DFT-r2SCAN predicts that Cr$_{2}$Nb$_{2}$C$_{3}$ in Cmcm has a maximum local magnetic moment of 1.64 μB, a net magnetization of 0.00 T, an abs(P(E$_{F}$)) of 0.00 % and a min(E$_{non}$-FM) − E$_{FM}$ of -103 meV per magnetic atom. phonons at Γ and the response to a field (r2SCAN+rVV10) predicts that arsenopyrite-type RuSbTe in P21/c has an AMSET input static dielectric constant ε$_{0}$ of 29.8 and an effective PO phonon energy ħω_PO of 30 meV. DFT-r2SCAN gives the (111) surface of YbPd in Pm-3m a specific surface energy of 1.11 J/m^2. AMSET without the carriers' screening of phonons (r2SCAN's bands fitted to HSE06's, with spin-orbit coupling) predicts that Ta$_{8}$SrO$_{14}$ in Pbam has a hole mobility at 600 K (AMSET) of 0.0 cm² V⁻¹ s⁻¹, an AMSET power factor S²σ at optimal hole doping at 600 K of 1.2 μW/(cm K²), a thermoelectric power from AMSET for 10¹⁹ holes/cm³ at 600 K of 552 μV K⁻¹, a figure of merit zT at 600 K and optimal hole doping, using an assumed value of κ$_{l}$ of 0.07, a hole mobility μ$_{h}$ at 600 K along the second-highest-mobility axis (AMSET) of 0.0 cm² V⁻¹ s⁻¹ and a polar optical phonon scattering rate of holes in the pure crystal at 600 K of 465.9 per ps.